Computed values

Task: estimate the GGA-PBE result for GeHfO4 (P21/m, monoclinic).
Answer: me* 0.65 m0

Q: What does GGA-PBEsol give for SnWO5 (I4mm, tetragonal) (remark: doubtful)?
A: The me* is 1.09 m0.

Task: estimate the r2SCAN+rVV10 result for ScGaO3 (R32).
Answer: me* 0.47 m0

Q: What does GGA-PBE give for a sheet of GeSe (remark: doubtful)?
A: The me* is 0.20 m0.

Task: estimate the r2SCAN+rVV10 result for Ga2SeS (P-6m2) (-2.4% biaxial strain in the (0001) plane) (remark: doubtful).
Answer: me* 0.64 m0

Q: What does GGA-PBE give for SrMgHfTiO6 (Pmm2)?
A: The me* is 0.82 m0.

Task: estimate the DFT-LDA result for ordered Ge2.5Si0.5N4 (I-4, tetragonal) ((001) in-plane biaxial strain of +2.4%, no out-of-plane cell relaxation).
Answer: me* 0.24 m0

Q: What does r2SCAN+rVV10 give for 1T-HfSe2 (P-3m1, trigonal)?
A: The me* is 0.49 m0.

Task: estimate the GGA-PBE result for Zn4SSe2Te (Aem2, orthorhombic).
Answer: me* 0.10 m0

Task: estimate the GFN1-xTB (tight binding) result for an ultrathin sheet of Mo3S5Te.
Answer: me* 0.59 m0

Task: estimate the GFN1-xTB (tight binding) result for ordered CuCl0.5I0.5 (P3m1, trigonal).
Answer: me* 0.29 m0

Q: What does GGA-PBE give for Li2NbBiO6 (R3, rhombohedral) (+2% uniaxial deformation along [0001])?
A: The me* is 0.63 m0.

Task: estimate the SCAN result for ZrGeSiO6 (P2, monoclinic).
Answer: me* 0.69 m0

Q: What does GGA-PBE give for AgVO3 (Fd-3m, cubic)?
A: The me* is 0.53 m0.

Task: estimate the DFT-LDA result for ordered AlTe0.5Se0.5 (R3m, rhombohedral) (remark: doubtful).
Answer: me* 0.38 m0

Task: estimate the GGA-PBE result for TiWO5 (I4mm, tetragonal) (remark: doubtful).
Answer: me* 0.38 m0

Q: What does GGA-PBEsol give for an ultrathin sheet of ordered AlSe0.5S0.5 (remark: doubtful)?
A: The me* is 0.51 m0.

Q: What does GGA-PBEsol give for Y6ScInN8 (C2/m, monoclinic)?
A: The me* is 0.26 m0.

Q: What does GFN1-xTB (tight binding) give for SnSi5C6 (P3m1, trigonal)?
A: The me* is 0.48 m0.

Q: What does rev-vdW-DF2 give for BAlP2 (P3m1, trigonal)?
A: The me* is 0.29 m0.

Q: What does optB88-vdW give for MoSSe (P-6m2, hexagonal)?
A: The me* is 0.66 m0.

Task: estimate the vdW-DF-cx result for monoclinic HfO2 (P21/c) (+4.5% biaxial strain in the (001) plane, other dimensions held).
Answer: me* 1.38 m0

Task: estimate the DFT-LDA result for ScCl3 (R-3, rhombohedral) (+4.5% biaxial strain parallel to (0001)) (remark: doubtful).
Answer: me* 5.70 m0

Task: estimate the GGA-PBEsol result for Mg5S3Se2 (R3m).
Answer: me* 0.23 m0

Task: estimate the GGA-PBEsol result for 2H-AlN (-2.4% biaxial strain parallel to (10-10)).
Answer: me* 0.31 m0

Task: estimate the PBE+D3(BJ) result for In3GaSe3S (P3m1, trigonal) (+0.8% uniaxial deformation along [11-20]).
Answer: me* 0.08 m0

Task: estimate the GGA-PBEsol result for Zn2SSe (P3m1).
Answer: me* 0.13 m0

Q: What does WC give for rutile GeO2 (P42/mnm) (+1.6% uniaxial strain along [100])?
A: The me* is 0.20 m0.

Task: estimate the GGA-PBEsol result for ordered Mg0.4Zn0.6O (Imm2, orthorhombic) (-3% biaxial strain parallel to (010)).
Answer: me* 0.25 m0

Task: estimate the mBJ result for MgCr2O4 (I41/amd).
Answer: me* 1.96 m0

Q: What does RPBE give for Ta2O5 (Pmm2, orthorhombic) ((001) in-plane biaxial strain of +2%, no out-of-plane cell relaxation)?
A: The me* is 0.56 m0.

Q: What does revPBE+D3(BJ)-ATM give for ScSbO4 (I-4)?
A: The me* is 1.28 m0.